Calculated properties

Q: What does HISS give for monoclinic Sc₂CrF₈(110) surface in C2/m, no. 12 (d_slab = 15.3 Å)?
A: The ionization energy is 8.3 eV.

Q: What does HSE give for monoclinic Ti₄Ta₄W₃(110) surface in C2/m, no. 12 (d_slab = 13.4 Å)?
A: The work function is 4.4 eV.

Q: What does GGA-PBEsol give for rhombohedral AuCu₅Sn₆ in R-3, no. 148?
A: The density of states within about 0.4 eV of the Fermi level is 0.338 states/eV per atom.

Q: What does DFT-LDA give for a neutral O interstitial in trigonal NbWIrO₉ in P3, no. 143 (36-atom cell, chemical potentials of the pure elements) (remark: doubtful: it includes the strain energy of another functional's geometry)?
A: The defect formation energy is 0.5 eV.

Q: What does HSE give for orthorhombic Sn₄As₃Se in Cmmm, no. 65?
A: The density of states within about 0.4 eV of the Fermi level is 0.385 states/eV per atom.

Task: estimate the r2SCAN+SOC result for trigonal IrPt₂ in P-3m1, no. 164.
Answer: energy of formation 0.1 eV/atom

Task: estimate the HISS result for trigonal ordered Mg₀.₂₅Zn₀.₇₅Se₀.₇₅Te₀.₂₅(11-20) surface in P3m1, no. 156 (d_slab = 8.2 Å).
Answer: calculated smallest direct gap 3.179 eV

Task: estimate the r²SCAN result for tetragonal MgRh₂Al(110) surface in P4/mmm, no. 123 (d_slab = 10.6 Å).
Answer: surface energy 2.0 J/m2

Q: What does GGA-PBEsol give for orthorhombic MnRh₆Al₅ in Cmmm, no. 65?
A: The bulk modulus is 211 GPa.

Task: estimate the GW (G0W0 from HSE06) result for a Sn substitutional on Si in monoclinic LiSr₂SiO₄F in P2₁/m, no. 11 (1 out of 4).
Answer: calculated widest gap near the Fermi level 6.123 eV and calculated gap between filled and empty levels 6.123 eV

Task: estimate the HSE12s result for VCo2Ge in I4/mmm.
Answer: volume 12 Å³/atom

Q: What does HSE give for the (010) surface of Ga3Al2P4Sb in Imm2 (4.0 Å film)?
A: The ionization energy is 5.1 eV.